{"compound": "Ba3SmRhO6", "space_group": "R-3c", "method": "r²SCAN", "volume [Å³/atom]": 16.4}
{"compound": "Zn3MnTe4", "space_group": "P-43m", "method": "r²SCAN+rVV10", "electron effective mass [m_e]": 0.99}